Computed values

| crystal | symmetry | system | theory | remark | result |
|---|---|---|---|---|---|
| BN | P-6m2, hexagonal | -0.8% biaxial strain parallel to (0001) | r2SCAN+rVV10 | - | E(ε) − E(0) 4.262 meV/atom; average in-plane stress (σ<sub>xx</sub> + σ<sub>yy</sub>)/2 (tensile > 0) -9.504 GPa |
| TiCrS<sub>4</sub> | Cmmm, orthorhombic | - | PET-OMat-S (machine-learned potential) | without LO-TO splitting | highest-frequency Γ mode without LO–TO splitting 373 cm^-1 |